HSE12s run on Nb5Mo4Cu [P4/mmm, tetragonal] finished: computed band-gap energy = 0.00 eV
r2SCAN run on Y2V2O7 [Fd-3m], Fe substituting for V, 1 in 8 finished: density of electronic states g(E) within roughly 0.4 eV on either side of the Fermi level = 0.198 states/eV per atom, degree of spin polarisation around EF = 92.75 %, total spin magnetic moment of the cell = 11 μB, maximum spin magnetic moment on a single atom = 3.954 μB
HSE06 run on K3Ta2FeO9 [P-3m1, trigonal], neutral K vacancy (site 2 of 2), calculated in a cell of 30 atoms finished: computed widest band gap in the vicinity of the Fermi level = 0.769 eV, computed highest occupied to lowest unoccupied eigenvalue gap = 0.000 eV, total spin magnetic moment of the cell = 7 μB, maximum spin magnetic moment on a single atom = 2.742 μB
revPBE0 run on Hg2Zn3Se4Te [Cm, monoclinic] finished: computed band-gap energy = 1.35 eV
PBEsol run on CaYRh4Sn2 [P-6m2], (11-20) surface, 8.9 Å film finished: γ_surf = 1.41 J m⁻²
N12 run on Pt2In3Ga [Pn-3m, cubic] (remark: doubtful) finished: density of electronic states g(E) within roughly 0.4 eV on either side of the Fermi level = 0.360 states/eV per atom
HSE06 run on Y6Bi2Sb3Te [C2/m, monoclinic], neutral Sb self-interstitial, calculated in a cell of 36 atoms finished: density of electronic states g(E) within roughly 0.4 eV on either side of the Fermi level = 0.206 states/eV per atom
MACE-MPA-0 (machine-learned potential) run on Al4AsSb3 [P3m1], (11-20) surface, 4.3 Å film finished: γ_surf = 0.44 J m⁻²
HSE06+D3(BJ) run on SnPtS3Se [Cm, monoclinic], P on the Se site (next to 3 Sn), sublattice concentration 1/6 (remark: doubtful: it includes the strain energy of another functional's geometry) finished: energy of substitution = 2.15 eV
HSE06 run on Sr2Au4InSn3 [P-4m2], Mg substituting for In, 1 in 4 finished: energy of substitution = -0.44 eV
PBEsol run on Hf4CuZn [P4/mcc], (101) surface, 5.9 Å film finished: density of electronic states g(E) within roughly 0.2 eV on either side of the Fermi level = 1.292 states/eV per atom
PBEsol run on MoRu7 [P-6m2, hexagonal] finished: B0 = 335 GPa